{"compound": "SrRuGe3", "space_group": "P63/mmc", "system": "neutral Sr vacancy, supercell size: 30 atoms", "method": "PBEsol", "density of states within about 0.4 eV of the Fermi energy [states/eV per atom]": 0.443}
{"compound": "B11 TiAg", "space_group": "P4/nmm", "system": "W substituting for Ti, 1 in 16", "method": "optB88-vdW", "density of states within about 0.4 eV of the Fermi energy [states/eV per atom]": 0.701}
{"compound": "1T-palladium diselenide", "space_group": "P-3m1", "system": "Sn substituting for Pd, on 1 of 9 sublattice sites", "method": "r²SCAN+rVV10", "density of states within about 0.4 eV of the Fermi energy [states/eV per atom]": 0.364}
{"compound": "antiperovskite tetramanganese nitride", "system": "In substituting for Mn (12-fold site), on 1 of 32 sublattice sites", "method": "HSE06", "density of states within about 0.4 eV of the Fermi energy [states/eV per atom]": 0.448, "spin polarization near the Fermi level [%]": -76.51, "total spin moment per cell [μB]": 118.5, "largest atomic spin magnetic moment [μB]": 4.243}
{"compound": "CrTi3TaC5", "space_group": "R3m", "system": "Mn substituting for Cr, 1 in 4", "method": "PBEsol", "remark": "doubtful: the cells may differ in a second way, such as a distortion that only some of them made, so their differences needn't come from the stated change", "density of states within about 0.4 eV of the Fermi energy [states/eV per atom]": 0.282, "spin polarization near the Fermi level [%]": 7.20, "total spin moment per cell [μB]": 3.697}
{"compound": "Zr5In3", "space_group": "P63/mcm", "method": "rMS-RPBEl", "density of states within about 0.4 eV of the Fermi energy [states/eV per atom]": 1.027}
{"compound": "HfNi6Si4", "space_group": "P-6m2", "system": "neutral Si vacancy (9-fold site), 33-atom cell", "method": "r²SCAN+rVV10", "remark": "doubtful: the average over energy may be far from the value at the Fermi level itself, and can even change the other way", "density of states within about 0.4 eV of the Fermi energy [states/eV per atom]": 0.488}
{"compound": "MgNiSi", "space_group": "P4/nmm", "system": "Au substituting for Ni, on 1 of 8 sublattice sites", "method": "PBEsol", "density of states within about 0.4 eV of the Fermi energy [states/eV per atom]": 0.492}